Simulation summary

With hybrid DFT (HSE06), we obtain for the Al–vacancy complex (Al_Ga–V_Ga) in IGZO (P2/m) (Ga and Zn ordered in rows, charge -2, spin 1/2, about Cs symmetry, nucleus: O with 1 Al at 1.83 Å and 2 Zn at 2.08 Å, with the most spin) a ¹⁷O A-tensor eigenvalue of smallest magnitude of 60.6 MHz, an intermediate-magnitude principal value of the ¹⁷O hyperfine tensor of 62.1 MHz, a ¹⁷O principal hyperfine coupling constant (largest in magnitude) of -297 MHz and a core-polarisation term of the isotropic ¹⁷O HFCC of 102 MHz. With hybrid DFT (HSE06), we obtain for Cu at the Hf position in baddeleyite-type hafnia (charge +1, spin 1, about C1 symmetry, nucleus: O with 3 Hf at 2.07 to 2.17 Å and 1 O at 2.30 Å, 4.97 Å from the atom with the most spin) (remark: a lower, rearranged state exists; the ground state is unsure) a ¹⁷O A-tensor eigenvalue of smallest magnitude of -2.38 MHz, an intermediate-magnitude principal value of the ¹⁷O hyperfine tensor of -2.82 MHz, a ¹⁷O principal hyperfine coupling constant (largest in magnitude) of -60.4 MHz and a core-polarisation term of the isotropic ¹⁷O HFCC of 16.3 MHz. With hybrid DFT (HSE06), we obtain for the C–C complex (C_O–C_Si) in low quartz (silica) (charge -1, spin 1/2, about C1 symmetry, nucleus: O with 2 Si at 1.60 to 1.63 Å, 2.84 Å from the atom with the most spin) (remark: this charge is never the stable one) a ¹⁷O A-tensor eigenvalue of smallest magnitude of -10.8 MHz, an intermediate-magnitude principal value of the ¹⁷O hyperfine tensor of -10.9 MHz, a ¹⁷O principal hyperfine coupling constant (largest in magnitude) of -21.9 MHz and a core-polarisation term of the isotropic ¹⁷O HFCC of 2.58 MHz. Calculations on the Ge–H complex (Ge_Al–H_i) in corundum (aluminum oxide) (charge +1, spin 1/2, about C1 symmetry, nucleus: O with 1 H at 0.99 Å and 3 Al at 1.90 to 2.08 Å, 2.45 Å from the atom with the most spin) with hybrid DFT (HSE06) (remark: this charge is never the stable one) yield a ¹⁷O A-tensor eigenvalue of smallest magnitude of -82.0 MHz, an intermediate-magnitude principal value of the ¹⁷O hyperfine tensor of -82.4 MHz, a ¹⁷O principal hyperfine coupling constant (largest in magnitude) of -91.6 MHz and a core-polarisation term of the isotropic ¹⁷O HFCC of 0.54 MHz. With hybrid DFT (HSE06), we obtain for P at the O position in wurtzite zinc oxide (charge 0, spin 1/2, about C1 symmetry, nucleus: O with 4 Zn at 1.96 to 1.98 Å, 3.29 Å from the atom with the most spin) a ¹⁷O A-tensor eigenvalue of smallest magnitude of -5.16 MHz, an intermediate-magnitude principal value of the ¹⁷O hyperfine tensor of -5.34 MHz, a ¹⁷O principal hyperfine coupling constant (largest in magnitude) of -18.5 MHz and a core-polarisation term of the isotropic ¹⁷O HFCC of 3.57 MHz.